First-principles data

Formula, Symmetry, System, Functional, Remark, Result
a-InGaZnO4 at a low density of 5.24 g/cm³, -, "O atom (bonded to 2 In and 1 Ga; 2.92 Å from the defect) at an O vacancy holding one H (charge -1; as H on metal; the missing O was bonded to 2 Ga and 2 Zn; nearest metals Ga at 1.8 Å, Zn at 2.5 Å, Ga at 2.9 Å, In at 3.3 Å and Zn at 3.5 Å)", DFT-r2SCAN, "such values missed their lab check; a learned potential made the glass; it may ionize in a larger cell; metals trap two of the electrons, and in HSE06 such forms are almost never as stable as charge +1; includes a lasting rearrangement of the glass; the sign means little, as η is near 1", ¹⁷O C_Q -3.73 MHz; EFG tensor asymmetry 0.93
Si2ON2, Cmc21, Cr on Si's site, r2SCAN with HSE06 band edges, this method missed its lab check on levels, ZPL for capture of a valence-band hole (initial charge state -1) 3.73 eV; relaxation energy for hole capture in charge state -1 1.11 eV; average vibrational quantum for hole capture by a center of charge -1 87 meV; lower bound on the HR factor for hole capture at charge -1 12.7; classical barrier for nonradiative hole capture in charge state -1 1.56 eV; emission bandwidth at 300 K for hole capture by a center of charge -1 0.76 eV